{"formula": "GaSb", "xc": "derived from the RPA on formation and cohesion (on PBEsol's orbitals)", "formation energy of a compound per Sb atom by the RPA [eV]": -0.44}